Simulation summary

cubic V6SiAs [Pm-3, cubic] by PET-MAD-S 1.6 (machine-learned potential) -> Hill-averaged shear modulus GH 94.71 GPa, Young's modulus (Voigt–Reuss–Hill average) 240.8 GPa, elastic stiffness constant C11 319.4 GPa, elastic stiffness constant C12 103.3 GPa, elastic stiffness constant C44 86.75 GPa, Poisson's ratio νH in the Hill approximation 0.271
monoclinic LaHf2Zn3In6 [C2/m, monoclinic] by PET-MAD-S 1.6 (machine-learned potential) -> Hill-averaged shear modulus GH 38.28 GPa, Young's modulus (Voigt–Reuss–Hill average) 97.70 GPa, ω_max(Γ) of the simulation cell 201.2 cm^-1, energy of mixing ΔE_mix (reference states: HfZnIn2 and LaZnIn2, both in space group P4/mmm) 11.79 meV atom⁻¹, Poisson's ratio νH in the Hill approximation 0.276, longitudinal sound speed in the polycrystalline material 3.717 km/s
cubic TaNb6Au [Pm-3, cubic] by DFT-HSE06 -> Hill-averaged shear modulus GH 68.47 GPa, Young's modulus (Voigt–Reuss–Hill average) 183.9 GPa, elastic stiffness constant C11 303.9 GPa, elastic stiffness constant C12 140.8 GPa, elastic stiffness constant C44 60.92 GPa, Poisson's ratio νH in the Hill approximation 0.343
orthorhombic CaCd3O4 [Pmmm, orthorhombic] by DFT-PBEsol -> Hill-averaged shear modulus GH 54.66 GPa, Young's modulus (Voigt–Reuss–Hill average) 144.6 GPa, Poisson's ratio νH in the Hill approximation 0.323, longitudinal sound speed in the polycrystalline material 5.450 km/s, polycrystalline shear wave velocity 2.788 km/s
K2BeGeCl6 [R3] by PET-OMat-S (machine-learned potential) -> Hill-averaged shear modulus GH 3.28 GPa, Young's modulus (Voigt–Reuss–Hill average) 8.67 GPa, elastic stiffness constant C11 16.06 GPa, elastic stiffness constant C12 7.99 GPa, elastic stiffness constant C13 6.29 GPa, elastic stiffness constant C33 7.42 GPa
rhombohedral ScZn3GaS6 [R3m, rhombohedral] by DFT-PBEsol -> Hill-averaged shear modulus GH 27.92 GPa, Young's modulus (Voigt–Reuss–Hill average) 74.05 GPa, elastic stiffness constant C11 117.5 GPa, elastic stiffness constant C12 52.44 GPa, elastic stiffness constant C13 48.32 GPa, elastic stiffness constant C33 106.9 GPa
monoclinic In3AlSb2Te6 [C2/m, monoclinic] by DFT-r2SCAN -> Hill-averaged shear modulus GH 19.46 GPa, Young's modulus (Voigt–Reuss–Hill average) 48.63 GPa, ω_max(Γ) of the simulation cell 189.1 cm^-1, energy of mixing ΔE_mix (reference states: InSbTe2 and InAlTe2, both in space group R-3m) 11.51 meV atom⁻¹, Poisson's ratio νH in the Hill approximation 0.249, longitudinal sound speed in the polycrystalline material 3.077 km/s
rhombohedral B5P3AsSb [R3m, rhombohedral] by PET-OMat-S (machine-learned potential) -> Hill-averaged shear modulus GH 116.9 GPa, Young's modulus (Voigt–Reuss–Hill average) 271.1 GPa, elastic stiffness constant C11 294.7 GPa, elastic stiffness constant C12 52.38 GPa, elastic stiffness constant C13 43.10 GPa, elastic stiffness constant C33 327.5 GPa
Ti2NbV3N6 [R3] by PET-OMat-S (machine-learned potential) -> Hill-averaged shear modulus GH 169.0 GPa, Young's modulus (Voigt–Reuss–Hill average) 422.0 GPa, elastic stiffness constant C11 446.4 GPa, elastic stiffness constant C12 129.0 GPa, elastic stiffness constant C13 202.8 GPa, elastic stiffness constant C33 614.7 GPa
MgCdPb2P4 [I-4] by DFT-PBEsol -> Hill-averaged shear modulus GH 23.27 GPa, Young's modulus (Voigt–Reuss–Hill average) 61.15 GPa, elastic stiffness constant C11 73.33 GPa, elastic stiffness constant C12 45.80 GPa, elastic stiffness constant C13 44.96 GPa, elastic stiffness constant C33 75.18 GPa
rhombohedral In8PAs6Sb [R3m, rhombohedral] by DFT-PBEsol -> Hill-averaged shear modulus GH 25.49 GPa, Young's modulus (Voigt–Reuss–Hill average) 66.18 GPa, elastic stiffness constant C11 93.37 GPa, elastic stiffness constant C12 38.04 GPa, elastic stiffness constant C13 31.77 GPa, elastic stiffness constant C33 101.3 GPa
trigonal ZrMo2AlN4 [P3m1, trigonal] by PET-OMAD-S (machine-learned potential) -> Hill-averaged shear modulus GH 55.15 GPa, Young's modulus (Voigt–Reuss–Hill average) 151.9 GPa, elastic stiffness constant C11 241.8 GPa, elastic stiffness constant C12 148.5 GPa, elastic stiffness constant C13 175.9 GPa, elastic stiffness constant C33 480.6 GPa
ZnB2SiO6 [R-3] by MACE-MPA-0 (machine-learned potential) -> Hill-averaged shear modulus GH 82.51 GPa, Young's modulus (Voigt–Reuss–Hill average) 214.5 GPa, elastic stiffness constant C11 426.5 GPa, elastic stiffness constant C12 131.3 GPa, elastic stiffness constant C13 75.80 GPa, elastic stiffness constant C33 254.1 GPa
CsYCdCl6 [P312] by DFT-PBEsol -> Hill-averaged shear modulus GH 5.31 GPa, Young's modulus (Voigt–Reuss–Hill average) 14.21 GPa, elastic stiffness constant C11 28.04 GPa, elastic stiffness constant C12 14.91 GPa, elastic stiffness constant C13 10.62 GPa
cubic NbPtGa [F-43m, cubic] by PET-OMat-S (machine-learned potential) -> Hill-averaged shear modulus GH 57.66 GPa, Young's modulus (Voigt–Reuss–Hill average) 154.0 GPa, elastic stiffness constant C11 208.5 GPa, elastic stiffness constant C12 129.3 GPa, elastic stiffness constant C44 74.19 GPa, Poisson's ratio νH in the Hill approximation 0.335
Hf2N2O [I4/mmm] by PET-OMAD-S (machine-learned potential) -> Hill-averaged shear modulus GH 41.15 GPa, Young's modulus (Voigt–Reuss–Hill average) 114.0 GPa, elastic stiffness constant C11 205.0 GPa, elastic stiffness constant C12 143.0 GPa, elastic stiffness constant C13 134.7 GPa, elastic stiffness constant C33 270.0 GPa
orthorhombic NbW3Mo6 [Amm2, orthorhombic] by PET-OMat-S (machine-learned potential) -> Hill-averaged shear modulus GH 118.2 GPa, Young's modulus (Voigt–Reuss–Hill average) 307.3 GPa, ω_max(Γ) of the simulation cell 258.6 cm^-1, energy of mixing ΔE_mix (reference states: W2Mo3 and Nb2Mo3, both in space group I4/mmm) -12.84 meV atom⁻¹, Poisson's ratio νH in the Hill approximation 0.300, longitudinal sound speed in the polycrystalline material 5.739 km/s
PbTe3 [P4/mmm] by PET-OMAD-S (machine-learned potential) -> Hill-averaged shear modulus GH 12.08 GPa, Young's modulus (Voigt–Reuss–Hill average) 33.40 GPa, elastic stiffness constant C11 67.00 GPa, elastic stiffness constant C12 59.05 GPa, elastic stiffness constant C13 16.16 GPa, elastic stiffness constant C33 107.7 GPa
tetragonal Mo3GeSi2 [P4/mmm, tetragonal] by PET-MAD-S 1.6 (machine-learned potential) -> Hill-averaged shear modulus GH 63.58 GPa, Young's modulus (Voigt–Reuss–Hill average) 172.2 GPa, elastic stiffness constant C11 253.5 GPa, elastic stiffness constant C12 133.4 GPa, elastic stiffness constant C13 195.9 GPa, elastic stiffness constant C33 238.4 GPa
tetragonal HfTi5W2Zn4 [I4/mmm, tetragonal] by PET-OMat-S (machine-learned potential) -> Hill-averaged shear modulus GH 50.33 GPa, Young's modulus (Voigt–Reuss–Hill average) 133.1 GPa, elastic stiffness constant C11 224.8 GPa, elastic stiffness constant C12 66.46 GPa, elastic stiffness constant C13 97.45 GPa, elastic stiffness constant C33 155.2 GPa
triclinic AgSnCl3 [P1, triclinic] by SevenNet-l3i5+D3(BJ) (machine-learned potential) -> Hill-averaged shear modulus GH 3.51 GPa, Young's modulus (Voigt–Reuss–Hill average) 9.75 GPa, Poisson's ratio νH in the Hill approximation 0.387, longitudinal sound speed in the polycrystalline material 2.292 km/s, polycrystalline shear wave velocity 0.984 km/s, θD from elastic constants 106.0 K
cubic Ba6ZrS8 [Fm-3m, cubic] by PET-OMAD-S+D3(BJ) (machine-learned potential) -> Hill-averaged shear modulus GH 25.19 GPa, Young's modulus (Voigt–Reuss–Hill average) 64.27 GPa, elastic stiffness constant C11 105.0 GPa, elastic stiffness constant C12 19.17 GPa, elastic stiffness constant C44 17.35 GPa, Poisson's ratio νH in the Hill approximation 0.276
Zr2SnGeO8 [Cmmm] by PET-OMAD-S (machine-learned potential) -> Hill-averaged shear modulus GH 88.20 GPa, Young's modulus (Voigt–Reuss–Hill average) 230.7 GPa, Poisson's ratio νH in the Hill approximation 0.308, longitudinal sound speed in the polycrystalline material 7.335 km/s, polycrystalline shear wave velocity 3.865 km/s, θD from elastic constants 565.8 K
monoclinic BaSrCa2O8 [C2/m, monoclinic] by SevenNet-l3i5 (machine-learned potential) (remark: doubtful: it relaxed to a cell whose proportions differ from the given one's by over 8%) -> Hill-averaged shear modulus GH 25.93 GPa, Young's modulus (Voigt–Reuss–Hill average) 69.19 GPa, ω_max(Γ) of the simulation cell 902.5 cm^-1, Poisson's ratio νH in the Hill approximation 0.334, longitudinal sound speed in the polycrystalline material 5.088 km/s, polycrystalline shear wave velocity 2.539 km/s
trigonal Ga6N4PAs [P3m1, trigonal] by PET-OMAD-S (machine-learned potential) -> Hill-averaged shear modulus GH 59.47 GPa, Young's modulus (Voigt–Reuss–Hill average) 153.2 GPa, elastic stiffness constant C11 187.0 GPa, elastic stiffness constant C12 83.59 GPa, elastic stiffness constant C13 75.33 GPa, elastic stiffness constant C33 250.4 GPa
rhombohedral Ga2TeSe [R3m, rhombohedral] by optB88-vdW -> Hill-averaged shear modulus GH 18.80 GPa, Young's modulus (Voigt–Reuss–Hill average) 47.33 GPa, elastic stiffness constant C11 79.20 GPa, elastic stiffness constant C12 23.57 GPa, elastic stiffness constant C13 15.84 GPa
cubic SrAu5 [F-43m, cubic] by DFT-PBEsol -> Hill-averaged shear modulus GH 33.47 GPa, Young's modulus (Voigt–Reuss–Hill average) 91.53 GPa, elastic stiffness constant C11 149.5 GPa, elastic stiffness constant C12 97.72 GPa, elastic stiffness constant C44 39.73 GPa, Poisson's ratio νH in the Hill approximation 0.367
cubic NbNiCo4 [F-43m, cubic] by PET-OMat-S (machine-learned potential) -> Hill-averaged shear modulus GH 75.44 GPa, Young's modulus (Voigt–Reuss–Hill average) 199.3 GPa, elastic stiffness constant C11 274.9 GPa, elastic stiffness constant C12 140.4 GPa, elastic stiffness constant C44 81.44 GPa, Poisson's ratio νH in the Hill approximation 0.321
rhombohedral Mg2Pb3 [R-3m, rhombohedral] by PET-OMat-S (machine-learned potential) -> Hill-averaged shear modulus GH 7.60 GPa, Young's modulus (Voigt–Reuss–Hill average) 21.37 GPa, elastic stiffness constant C11 55.60 GPa, elastic stiffness constant C12 42.12 GPa, elastic stiffness constant C13 22.09 GPa, elastic stiffness constant C33 57.66 GPa
La2SbAs [P4/mmm] by DFT-PBEsol -> Hill-averaged shear modulus GH 35.48 GPa, Young's modulus (Voigt–Reuss–Hill average) 89.60 GPa, ω_max(Γ) of the simulation cell 159.3 cm^-1, energy of mixing ΔE_mix (reference states: LaSb and LaAs, both in space group Fm-3m) 46.56 meV atom⁻¹, Poisson's ratio νH in the Hill approximation 0.263, longitudinal sound speed in the polycrystalline material 4.173 km/s
rhombohedral Ta2Nb5 [R-3m, rhombohedral] by MACE-MPA-0 (machine-learned potential) -> Hill-averaged shear modulus GH 24.90 GPa, Young's modulus (Voigt–Reuss–Hill average) 71.26 GPa, elastic stiffness constant C11 203.4 GPa, elastic stiffness constant C12 158.5 GPa, elastic stiffness constant C13 157.9 GPa, elastic stiffness constant C33 193.2 GPa
rhombohedral Mo2Mn3Si [R-3m, rhombohedral] by SevenNet-l3i5 (machine-learned potential) -> Hill-averaged shear modulus GH 69.18 GPa, Young's modulus (Voigt–Reuss–Hill average) 185.6 GPa, elastic stiffness constant C11 320.2 GPa, elastic stiffness constant C12 169.2 GPa, elastic stiffness constant C13 155.5 GPa, elastic stiffness constant C33 210.2 GPa